Simulation summary

With r2SCAN meta-GGA, we obtain for a Ga atom (bonded to 5 O; 2.56 Å from the defect) at interstitial H (charge -1; as H on metal; nearest metals Zn at 1.6 Å, Ga at 2.6 Å, Ga at 2.7 Å, Ga at 3.1 Å and Ga at 3.1 Å) in amorphous 2:3:1 indium-gallium-zinc oxide (remark: not checked against measurements; a learned potential made the glass; usually not the lowest form at this charge; without the cell's charged background, about 0.2 eV higher per unit of positive charge; with the core hole its sign may differ) an initial-state Ga 1s binding-energy shift (relative to its element's mean in the defect-free film) of -0.05 eV and an initial-state Ga 1s binding-energy shift (relative to the same atom without the defect) of -0.16 eV.
Calculations on one impact of a neutral 48 eV Ar atom on (0001) facet of a graphite crystal (impact along the surface normal, target point offset 0.1 Å from the center of the largest top-layer opening, initial lateral distances 1.32 and 1.36 Å to top C atoms, substrate temperature 0 K, depths referenced to the highest host atom, positive inward) with r2SCAN molecular dynamics (remark: one trajectory, not a mean) yield a kinetic energy of the projectile (at 57 fs) of 1.10 eV, a kinetic energy of the projectile (at 74.9 fs) of 4.70 eV, a kinetic energy of the projectile (at 86.1 fs) of 6.57 eV, a kinetic energy of the projectile (at 96.7 fs) of 7.23 eV and a kinetic energy of the projectile (at 107.6 fs) of 7.33 eV.
With transition-state theory on rev-vdW-DF2//r2SCAN+rVV10, we obtain for the reaction Ta(NMe2)5 → Ta(NMe2)4* + NMe2* (Ta(NMe2)5 = pentakis(dimethylamido)tantalum) at a full inhibitor layer of (dimethylamino)trimethylsilane (bound by SiMe3(NMe2) → SiC5H14N* + ½ H2; 2.0 per nm²), less one molecule per cell, on clean W(110) (10 Pa gas pressure, 1.48 nm² cell) (remark: not checked against measurements; a product has no bond to the surface, and might desorb; the top may be a constrained point on the way into the layer; with estimated vibrations) a log10 of the reverse rate constant in s⁻¹ (250 °C) of 4.4.
With r2SCAN+rVV10 + transition-state theory with a kT/h prefactor, we obtain for a Si dangling bond with two Ge back bonds and one Si back bond near the interface between a HfO2/SiO2 stack and Si0.75Ge0.25(001) strained to the Si lattice constant (0.6 Å into the Si0.75Ge0.25 from interface 4, the lower (001) face of Si0.75Ge0.25 against SiO2, total charge 0, reaction: Si-H + NH3 → Si-NH2 + H2) (remark: one path at one site in one model; the bonds that change differ from those named; an end point may not be fully relaxed; more than one step, with one saddle converged; not checked against measurements) a log10 of the zero-point-corrected forward rate per second (at 125 °C) of 0.1 and a log10 of the zero-point-corrected forward rate per second (at 400 °C) of 5.6.
With rev-vdW-DF2 on r2SCAN+rVV10 geometries, we obtain for the reaction Si-CH3 + HCl → Si-Cl + CH4 of one molecule with one Si-CH3 bond in organosilicate glass (SiCOH) with CH3/Si = 2/3 (Si27C18O45H54 model) (at one 1.83 Å Si–C linkage selected for a low-energy saddle point, target Si bonded to 3 O and 1 C, leaving C to 3 H and 1 Si, with Si–C–X angles of 111°, 111° and 111°) (remark: not checked against measurements; the glass is a bond-switching model) an energy of the molecule beside the bond before it reacts (relative to the free gas and the empty glass) of -0.15 eV.
Calculations on interstitial H in amorphous In-Ga-Zn oxide (In:Ga:Zn = 2:2:1) (168-atom sample no. 3) with HISS (remark: a learned potential made the glass; not checked against measurements) yield a transition level below conduction band (+1/-1, between each charge's most stable site, counting only the hydride at -1) of -0.55 eV and a transition level below conduction band (+1/-1, between each charge's most stable site) of -0.08 eV.
With HSE06 hybrid DFT, we obtain for a vacancy of S beside a vacancy of S across the layer in free-standing monolayer 2H-MoS2 (remark: not checked against measurements) a formation energy when neutral (from α-S) of 5.78 eV, a formation energy when neutral (Mo-rich) of 2.86 eV and a formation energy when neutral (S-rich) of 5.78 eV.
Calculations on an O atom (of a hydroxyl; neighbours Ga at 1.96 Å (which has 4 O), Zn at 2.04 Å (5 O), In at 2.52 Å (6 O); H at 0.984 Å; 0.98 Å from the defect) at interstitial H (charge +1; as a hydroxyl; nearest metals Ga at 2.4 Å, Zn at 2.5 Å, In at 2.9 Å, Zn at 2.9 Å and Zn at 3.0 Å) in InGaZnO4 (amorphous, low density, 5.24 g/cm³) with LAK ΔSCF on r2SCAN geometries (remark: a learned potential made the glass; includes a lasting rearrangement of the glass; without the cell's charged background, about 0.2 eV higher per unit of positive charge) yield a core-level O 1s binding-energy shift (relative to its element's mean in the defect-free film) of 1.92 eV.
Calculations on an O atom (bonded to 3 Ga at 1.86 to 1.93 Å) (the 3rd highest in coupling of 3 such) in amorphous ternary oxide containing gallium and zinc in a mole ratio of 5 to 1 (defect-free quenched configuration #1) with LAK on r2SCAN geometries (remark: such values missed their lab check; a learned potential made the glass) yield a quadrupole coupling C_Q of ¹⁷O of 4.49 MHz.
With r2SCAN+rVV10, we obtain for one Ar atom in glassy ZrO2 (transition state at a single cell's bottleneck: centre to nearest atom of the empty glass 1.75 Å, ring composition 5 Zr and 5 O, shortest guest–glass separation Ar···O 2.45 Å) (remark: a learned potential made the glass; bonds of the glass change; a lower path may be missing) a harmonic wavenumber of the guest with the glass held still (highest mode) of 320 cm-1 and a harmonic wavenumber of the guest with the glass held still (2nd highest mode) of 310 cm-1.
Calculations on one Ni solute atom at a top-plane substitutional site of the Rh(211) stepped surface with RPBE on rescaled rev-vdW-DF2 geometries (remark: the same calculation in rev-vdW-DF2 missed its lab check on pure metals) yield a substitution energy (Ni taken from ferromagnetic solid Ni, Rh returned to solid Rh) of -0.09 eV and a segregation energy (from the like site 4.5 Å deep, negative if this site is favored) of -0.28 eV.
Calculations on wurtzite AlN with Y on 8.33% of the cation sites ((0001) film at -2% biaxial strain, one quasi-random Al44Y4N48 cell, single domain) with r2SCAN meta-GGA (remark: not checked against measurements) yield a piezoelectric constant e33 of 1.28 C/m², a piezoelectric constant e31 of -0.75 C/m², a piezoelectric constant e15 of -0.49 C/m² and a piezoelectric constant e31,f of a clamped film of -1.16 C/m².
With HSE06 on r2SCAN geometries, we obtain for an O atom (bonded to 1 In and 2 Ga; 2.99 Å from the defect) at an O vacancy holding one H (charge +1; as H on metal; the missing O was bonded to 1 In and 2 Ga; nearest metals Ga at 1.9 Å, In at 2.5 Å, Ga at 2.9 Å, Ga at 2.9 Å and Ga at 3.3 Å) in amorphous 1:4:1 indium-gallium-zinc oxide (remark: such values missed their lab check; a learned potential made the glass) a quadrupole coupling C_Q of ¹⁷O of 6.18 MHz.
With r2SCAN meta-GGA, we obtain for an O atom (neighbours Ga at 1.84 Å (which has 4 O), Ga at 1.87 Å (4 O), In at 2.16 Å (5 O); 2.34 Å from the defect) at interstitial H (charge 0; as H on metal; nearest metals Ga at 1.9 Å, Ga at 2.5 Å, In at 2.7 Å, Ga at 2.7 Å and In at 2.7 Å) in amorphous ternary oxide containing indium and gallium in a mole ratio of 1 to 1 (remark: a learned potential made the glass; this form is never the stable one in HSE06) an isotropic ¹⁷O hyperfine coupling of -30.8 MHz, a principal ¹⁷O hyperfine value (smallest in size) of -19.5 MHz, a principal ¹⁷O hyperfine value (middle in size) of -19.5 MHz and a principal ¹⁷O hyperfine value (largest in size) of -53.3 MHz.
Calculations on a 2-atom Ru cluster on TiN(111), with a full layer of F in the places of the next N (lowest form found, including any reaction with the surface) with DFT (PBEsol) (remark: the same calculation in r2SCAN+rVV10 missed its lab check; it reacts with the surface, and a lower structure may well be missing; an idealized termination) yield a binding energy per atom against isolated adatoms (positive if bound) of 1.11 eV, an energy per atom relative to the bulk metal of 3.23 eV and a binding energy per atom against free atoms (positive if bound) of 4.54 eV.
Calculations on P incorporated on the O sublattice (PO) in monoclinic HfO2 (space group P21/c) (charge +2, spin 1/2, on the O site with 3 Hf at a mean 2.08 Å, about C1 symmetry, nucleus: O with 3 Hf at 2.03 to 2.14 Å, 2.66 Å from the atom with the most spin) with HSE06 hybrid DFT (remark: this charge is never the stable one) yield a principal ¹⁷O hyperfine value (smallest in size) of -6.90 MHz, a principal ¹⁷O hyperfine value (middle in size) of -7.06 MHz, a principal ¹⁷O hyperfine value (largest in size) of -24.9 MHz and a core-polarization part of the isotropic ¹⁷O hyperfine coupling of 4.74 MHz.
With one-shot HSE06 on r2SCAN+rVV10 orbitals and geometries, we obtain for an unsupported w-AlN(0001) film (P6_3mc, 2 cation layers) (bare, faces named by its polarization as cut) (remark: not checked against measurements; the film left that phase as it relaxed, and what it became depends on the search) an excess energy per surface area (mean of both faces, relative to the crystal) of 1.335 J/m² and an energy relative to the bulk wurtzite (P63mc) phase of 694.2 meV per cation.
Calculations on gaseous GaF2(OH) (name: difluoro(hydroxo)gallium) with binary-encounter-Bethe (BEB) theory on Hartree-Fock orbitals with an ωB97M-V threshold (remark: not checked against measurements) yield a peak total electron-impact ionization cross section of 6.04 Å² and an electron energy at the peak of the ionization cross section of 116 eV.
With harmonic transition-state theory on optB88-vdW//rev-vdW-DF2, we obtain for the decomposition step of surface-bound cyclic C(O)CHCHCHCHCHCHCH to cyclic C(O)CCHCHCHCHCHCH plus adsorbed H on Cu(111) (remark: the same calculation in rev-vdW-DF2 missed its lab check on barriers) a log10 of the forward rate constant in s⁻¹ (200 °C) of 0.1, a log10 of the forward rate constant in s⁻¹ (300 °C) of 2.5, a log10 of the forward rate constant in s⁻¹ (400 °C) of 4.1 and a log10 of the backward rate constant in s⁻¹ (300 °C, per site at unit coverages) of 8.2.
With ωB97M-V//ωB97X-D3(BJ), we obtain for the gas-phase dissociation TeH⁺ → Te + H⁺ (remark: not checked against measurements) a dissociation energy at 0 K of 7.12 eV.
Calculations on an O atom (bonded to 1 In and 2 Ga; 3.36 Å from the defect) at an O vacancy holding two H (charge +2; as one H on metal and a hydroxyl; the missing O was bonded to 2 In, 1 Ga and 1 Zn; nearest metals Ga at 1.7 Å, In at 2.2 Å, Zn at 2.6 Å, In at 2.7 Å and Ga at 3.7 Å) in amorphous 1:3:2 indium-gallium-zinc oxide with r2SCAN meta-GGA (remark: such values missed their lab check; a learned potential made the glass) yield a quadrupole coupling C_Q of ¹⁷O of 5.20 MHz and a field-gradient asymmetry η of 0.88.
With HSE06 hybrid DFT, we obtain for Si incorporated on the O sublattice (SiO) in hexagonal La2O3 (space group P-3m1) (2d site, first shell 4 × La + 3 × O, average neighbour distance 2.60 Å) a distance from the Si atom to its nearest neighbour, La (charge -2) of 2.68 Å and a displacement of the Si atom from the lattice site (charge -2) of 0.37 Å.
With HSE06 hybrid DFT, we obtain for an O vacancy with added F near the interface of SiO2 on the polar faces of 4H-SiC (0.9 Å into the amorphous SiO2 from interface 1, the Si face, (0001), of 4H-SiC against SiO2) (remark: one site in one model; the passivant doesn't stay bonded at the defect; not checked against measurements) a binding energy (positive if bound) relative to interstitial F 3.2 Å into the amorphous SiO2 (Fermi level at the CBM of 4H-SiC) of 0.72 eV.
Calculations on an O atom (bonded to H and O, and to Al of the surface) of intact adsorbed H2O2 on NiAl(110) (clean surface) (surface concentration Γ = 1.08 nm⁻²) with r2SCAN+rVV10 (remark: at best metastable, as a reacted form is lower) yield a bond length O-H of 0.98 Å, a bond length O-O of 1.48 Å, a bond length O-Al (to the surface) of 2.02 Å and a height above the adsorbate-free surface's top heavy atom of 2.1 Å.
Calculations on the aqueous species RuF3(H2O)3⁺ (octahedrally coordinated, triplet spin state) with ωB97M-V/SMD//B3LYP-D4 with 12 explicit outer waters yield a total intrinsic atomic orbital charge on the outer waters of 0.62 e.
With DFT (PBEsol), we obtain for rutile TiO2 with 1 Ba for Ti and 1 O vacancy in 12 formula units (lowest arrangement found, stress-free, space group P1, the ideal rutile cell's axes a ≤ b) (remark: the same calculation in r2SCAN+rVV10 missed its lab check; the rutile cell is probably only metastable; the rutile cell is partly reconstructed; the rutile cell can't hold a distortion that may lower it; the cell is polar, so this may be a frozen ferroelectric's response; undoped rutile TiO2 comes out much too soft) a soft-mode frequency along a of 161 cm-1, a soft-mode frequency along b of 160 cm-1, a soft-mode frequency along c of 99 cm-1, a soft-mode share of the ionic permittivity along a of 0.20, a soft-mode share of the ionic permittivity along b of 0.14 and a soft-mode share of the ionic permittivity along c of 0.15.
With binary-encounter-Bethe (BEB) theory on Hartree-Fock orbitals with an ωB97M-V threshold, we obtain for gaseous NiF(OH) (name: fluoro(hydroxo)nickel) (remark: not checked against measurements; Hartree-Fock's electronic state may differ from DFT's) a total electron-impact ionization cross section at 100 eV of 5.58 Å², a total electron-impact ionization cross section at 200 eV of 5.22 Å², a total electron-impact ionization cross section at 500 eV of 3.59 Å² and a total electron-impact ionization cross section at 1000 eV of 2.35 Å².
Calculations on vacant O site near the boundary between non-crystalline Al2O3 and non-crystalline InGaZn4O7 (0.2 Å deep in a-InGaZn4O7, measured from interface 2) with TASK (remark: one site in one model; a metastable level in HSE06; the glass itself may hold the carrier; the same calculation in HSE06 missed its lab check) yield a transition level above valence band of amorphous InGaZn4O7 (+1/0) of 1.66 eV.
With ωB97M-V//ωB97X-D3(BJ), we obtain for electron-impact cracking of Fe(CO)4(PH3) gas to Fe(CO)4⁺ + PH3 + 2e⁻ (remark: not checked against measurements; far from the other functionals; the double hybrid and the other functionals disagree; a ground state's spin is unsure) a thermochemical threshold energy at 0 K of 8.09 eV.
With DFT-LDA, we obtain for polar orthorhombic (Pca21) HfO2 with Y on 6.25% of the cation sites and compensating vacancies on 1.56% of the O sites ((001) film at +3% biaxial strain, one quasi-random Hf30Y2O63 cell, single domain, axis 1 the long one and 3 along the polarization as counted from fluorite) (remark: not checked against measurements) a piezoelectric constant d33,f of a clamped film (along its normal) of -6.85 pm/V.
With DFT (PBEsol), we obtain for a Si self-interstitial (Si(i)) in cubic OsSi (space group Pm-3m) (remark: the same calculation in r2SCAN missed its lab check on diffusion in compounds) a migration barrier of 0.03 eV and an activation energy of diffusion, formation plus migration (stoichiometric crystal at 300 °C) of 6.77 eV.
With rev-vdW-DF2//r2SCAN+rVV10, we obtain for the etch step *Ti + *OH + HBr(g) → *Ti-Br + H2O(g) (HBr turning OH into H2O) on hydroxylated anatase TiO2(001), with 4.7 terminal OH per nm² (1.28 nm² cell) (remark: not checked against measurements; a better way to the gas may need less) a desorption energy of the gaseous product of 1.64 eV.